Simulation summary

| Crystal | Case | Functional | Remark | Result |
|---|---|---|---|---|
| Mo_Al defect 2.5 Å beneath the Al/Sc-terminated (111) surface of Al3Sc | - | RPBE on rescaled rev-vdW-DF2 geometries | the same calculation in rev-vdW-DF2 missed its lab check on pure metals | substitution energy of Mo for Al relative to bulk Mo and bulk Al 0.91 eV; solute segregation energy (zero at the corresponding site 4.9 Å deep, negative where this site is more stable) -0.06 eV |
| Cl-substituted ZrSi2(021) (Si-terminated, one Si → Cl, site depth 5.6 Å) | axes c < a < b | RPBE on rescaled rev-vdW-DF2 geometries | the same calculation in rev-vdW-DF2 missed its lab check on pure metals | E_sub (Cl from HCl(g) − ½H2(g), Si to Si(s)) 2.57 eV |
| Ti in place of one Si atom 2.6 Å below the Si/Ti-terminated Ti5Si3(0001) surface | - | rev-vdW-DF2 | this method missed its lab check on pure metals | substitution energy of Ti for Si relative to bulk Ti and bulk Si 2.68 eV; solute segregation energy (zero at the corresponding site 5.1 Å deep, negative where this site is more stable) -0.32 eV |
| P in place of one Ti atom 2.8 Å below the Si/Ti-terminated C54-TiSi2(131) surface | axes a < b < c, P relaxes off the site | rev-vdW-DF2 | this method missed its lab check on pure metals; metastable, as a structure with a displaced host atom lies lower | P-on-Ti defect formation energy E_f (chemical potentials: gas-phase PH3 − 3/2 H2 for P, elemental solid for Ti) 3.00 eV; solute segregation energy (zero at the corresponding site 4.6 Å deep, negative where this site is more stable) -0.30 eV |